Computed values

orthorhombic carbon bisulfide (CS<sub>2</sub>) in Cmce, No. 64 ((010) plane strained biaxially by +1.5%) was studied in r2SCAN+D3(BJ), where its average volume per atom equals 26 A^3/atom. Within MS-PBEl, Ga2Al8P4Sb5As in C2 (+2% biaxial strain in the (001) plane) is found to have a calculated bandgap energy of 1.0 eV. monoclinic SrTiN<sub>2</sub>O<sub>8</sub> in C2/c, No. 15 was studied in r²SCAN, where its average volume per atom equals 12 A^3/atom. trigonal MgZnSe<sub>2</sub> in P3m1, No. 156 was studied in r²SCAN, where its formation enthalpy equals -1.1 eV per atom. trigonal BaPbZn<sub>2</sub>O<sub>2</sub>S<sub>2</sub> in P3m1, No. 156 was studied in rev-vdW-DF2, where its m<sub>e</sub>* equals 0.27 m₀. Within PET-OMat-S+D3(BJ) (machine-learned potential), triclinic C<sub>8</sub>H<sub>9</sub>NSe in P-1, No. 2 ((001) plane strained biaxially by -0.75%) is found to have an average volume per atom of 10 A^3/atom. trigonal CaTiSeO<sub>6</sub> in P-31c, No. 163 was studied in PBEsol, where its formation enthalpy equals -2.1 eV per atom. tetragonal Sc<sub>2</sub>NiIn<sub>8</sub> in P4/mmm, No. 123 was studied in MACE-MPA-0 (machine-learned potential), where its lowest zone-center optical phonon frequency (negative if imaginary) equals 45.35 cm⁻¹. Within r2SCAN+SOC, tetragonal Ba<sub>2</sub>Cu<sub>4</sub>Sn<sub>3</sub>Bi in P-4m2, No. 115 (remark: doubtful) is found to have a density of states within about 0.2 eV of the Fermi energy of 0.510 states/eV per atom. Within PBEsol, MoFe2Pt3 in P4/mmm (-0.8% biaxial strain in the (001) plane) is found to have a strain perpendicular to the (001) plane of 0.789 %. Within r²SCAN, Ca3Y in Cmmm (at 4 GPa) is found to have an average volume per atom of 34 A^3/atom. cubic LaLuMn<sub>2</sub>Al<sub>6</sub> in Fm-3m, No. 225 was studied in PBEsol, where its B<sub>0</sub> equals 93 GPa. Within r²SCAN, rhombohedral Cu<sub>6</sub>Ge in R-3m, No. 166 (4 GPa) is found to have a relative change in volume ΔV/V<sub>0</sub> of -2.474 %. Within evGW0@r2SCAN, rhombohedral In<sub>2</sub>Ga<sub>5</sub>P<sub>6</sub>Sb in R3m, No. 160 is found to have a calculated bandgap energy of 1.0 eV. scheelite lutetium orthoniobate was studied in BEEF-vdW, where its formation enthalpy equals -3.2 eV per atom. monoclinic Ba<sub>2</sub>SnIn in Cm, No. 8 was studied in PBEsol (remark: doubtful: it relaxed to a cell whose proportions differ from the given one's by over 8%), where its average volume per atom equals 44 A^3/atom. Within MACE-MPA-0 (machine-learned potential), orthorhombic Na<sub>2</sub>InGaTe<sub>4</sub> in Amm2, No. 38 is found to have a formation enthalpy of -0.6 eV per atom. hexagonal CuCo<sub>3</sub> in P-6m2, No. 187 was studied in LDA, where its mean carrier speed at the Fermi energy equals 2.733 10⁵ m/s, its electron spin polarization in an energy window around E<sub>F</sub> equals -60.57 % and its maximum local spin moment equals 1.555 μB. β-PbO in Pbcm (-1% uniaxial strain along [010]) was studied in r2SCAN+rVV10, where its median optical transition energy E<sub>med</sub> equals 5.278 eV, its elastic strain energy equals 0.343 meV per atom and its uniaxial tensile stress (negative in compression) equals -0.396 GPa. Ni2BrCl3 in P-1 (P-1 order with 50% unlike pairs) was studied in r2SCAN+rVV10 (remark: doubtful: the gap is so narrow that the bands may be inverted), where its m<sub>e</sub>* equals 1.08 m₀. Within EAM (force field), rhombohedral Zr<sub>2</sub>Ni<sub>3</sub>Cu<sub>3</sub> in R32, No. 155 is found to have a C11 of 158.0 GPa, a C12 of 118.0 GPa, a C13 of 102.0 GPa, a C33 of 183.6 GPa and a C44 of 38.15 GPa. Within LAK, orthorhombic CoFeBi<sub>2</sub>O<sub>8</sub> in Cmmm, No. 65 (3 GPa) is found to have a magnetic moment per atom of 0.4 μB/atom. orthorhombic Mn<sub>2</sub>Ni<sub>3</sub>Au<sub>3</sub> in Pmmm, No. 47 was studied in PBEsol, where its B<sub>0</sub> equals 184 GPa. Within r²SCAN, tetragonal Lu<sub>2</sub>ScO<sub>2</sub> in I4/mmm, No. 139 (constrained to the Lu<sub>2</sub>BiO<sub>2</sub> lattice) is found to have a ⟨d<sub>NN</sub>⟩ of 2.432 angstrom and a mean bond length between the Sc site and its 20 nearest neighbours of 3.686 angstrom.